First-principles data

With LAK on r²SCAN geometries, we obtain for an O atom (bonded to 2 Ga and 1 Zn; 3.68 Å from the defect) at an O vacancy (charge 0; the missing O was bonded to 2 In, 1 Ga and 1 Zn; nearest metals In at 1.8 Å, Zn at 1.9 Å, Ga at 2.2 Å, In at 2.7 Å and Zn at 3.2 Å) in amorphous-phase InGaZnO₄ (remark: such values missed their lab check; a learned potential made the glass) a ¹⁷O QCC (C_Q) of 5.12 MHz.